First-principles data

PET-OMat-S (machine-learned potential) run on MnNbZn4 (space group F-43m) (remark: without LO-TO splitting) finished: highest-frequency Γ mode without LO–TO splitting = 334 cm-1